Simulation summary

Calculations on trigonal Ti$_{2}$N$_{2}$Se (space group P-3m1, no. 164) with TASK yield a density of states N(E) averaged over approximately E$_{F}$ ± 0.2 eV of 0.090 states/eV per atom.
With PBEsol, we obtain for orthorhombic Rh$_{5}$Ge$_{3}$ (space group Cmmm, no. 65) a density of states N(E) averaged over approximately E$_{F}$ ± 0.2 eV of 0.409 states/eV per atom, a G$_{VRH}$ of 92.64 GPa, a modulus of elasticity (Hill average) of 244.5 GPa, a VRH Poisson's ratio of 0.320, a longitudinal wave speed c$_{L}$ in a polycrystal of 5.623 km/s and an aggregate shear-wave velocity V$_{S}$ of 2.894 km/s.
Calculations on Co5Pd (space group P-3m1) with HSE06 (remark: doubtful: the run may have ended in a false, metastable or unconverged electronic or spin state) yield a density of states N(E) averaged over approximately E$_{F}$ ± 0.2 eV of 0.505 states/eV per atom, a spin polarisation near the Fermi level of -55.47 % and a maximum local spin moment of 2.139 μB.
With WC, we obtain for tetragonal MoRuNi$_{2}$ (space group I4/mmm, no. 139) a density of states N(E) averaged over approximately E$_{F}$ ± 0.2 eV of 1.287 states/eV per atom and an average Fermi velocity of 2.600 10⁵ m/s.
With LDA, we obtain for cubic Mn$_{2}$CoGa (space group F-43m, no. 216) (+2.4% (111) biaxial strain, out-of-plane dimension fixed) a density of states N(E) averaged over approximately E$_{F}$ ± 0.2 eV of 0.602 states/eV per atom, an average Fermi velocity of 3.448 10⁵ m/s, a spin polarisation near the Fermi level of -13.44 % and a maximum local spin moment of 3.588 μB.
With r2SCAN, we obtain for TiNb2Pt (space group Ama2) a density of states N(E) averaged over approximately E$_{F}$ ± 0.2 eV of 0.628 states/eV per atom.
With LDA, we obtain for Ta2WNbC2 (space group Pm) a density of states N(E) averaged over approximately E$_{F}$ ± 0.2 eV of 0.364 states/eV per atom.
Calculations on orthorhombic CsPtH$_{2}$ (space group Cmcm, no. 63) (constrained to the FrPtH$_{2}$ lattice) with r2SCAN (remark: doubtful: the k-mesh, or the interpolation on it, may be too coarse) yield a density of states N(E) averaged over approximately E$_{F}$ ± 0.2 eV of 0.131 states/eV per atom.
With optPBE-vdW, we obtain for orthorhombic TiVW$_{2}$N$_{4}$ (space group Pmm2, no. 25) a density of states N(E) averaged over approximately E$_{F}$ ± 0.2 eV of 0.333 states/eV per atom.
With PBEsol, we obtain for trigonal Ga$_{4}$N$_{3}$As (space group P3m1, no. 156) (uniaxial strain ∥ [1-100]: -1.5%) a density of states N(E) averaged over approximately E$_{F}$ ± 0.2 eV of 0.160 states/eV per atom, a strain energy E$_{s}$ of 1.172 meV per atom and an applied uniaxial stress (σ > 0 for tension) of -2.152 GPa.
With PBEsol, we obtain for orthorhombic HfZrPt$_{2}$Ga$_{4}$ (space group Amm2, no. 38) (pressure: 12 GPa) a density of states N(E) averaged over approximately E$_{F}$ ± 0.2 eV of 0.346 states/eV per atom.
Calculations on orthorhombic NbPt$_{2}$ (space group Cmcm, no. 63) with PBEsol (remark: doubtful: this method may have relaxed the cell to another structure than the given one) yield a density of states N(E) averaged over approximately E$_{F}$ ± 0.2 eV of 0.703 states/eV per atom, a G$_{VRH}$ of 107.6 GPa, a modulus of elasticity (Hill average) of 283.3 GPa, a polarization-averaged intraband plasma energy of 4.074 eV and a product of resistivity and electron mean free path, averaged over directions of 13.13 10⁻¹⁶ Ω m².
Calculations on trigonal TiNb$_{2}$Si$_{2}$C$_{5}$ (space group P3m1, no. 156) with PBEsol yield a density of states N(E) averaged over approximately E$_{F}$ ± 0.2 eV of 0.373 states/eV per atom.
With vdW-DF3-opt1, we obtain for tetragonal YNi$_{2}$GeSb (space group I4mm, no. 107) a density of states N(E) averaged over approximately E$_{F}$ ± 0.2 eV of 0.464 states/eV per atom.
With rVV10+SOC, we obtain for trigonal Ti$_{3}$S$_{5}$Se (space group P3m1, no. 156) a density of states N(E) averaged over approximately E$_{F}$ ± 0.2 eV of 0.625 states/eV per atom.
Calculations on tetragonal TiZr$_{4}$Zn$_{3}$ (space group P4/mmm, no. 123) with r2SCAN (remark: doubtful: it relaxed to a cell whose proportions differ from the given one's by over 8%) yield a density of states N(E) averaged over approximately E$_{F}$ ± 0.2 eV of 0.778 states/eV per atom.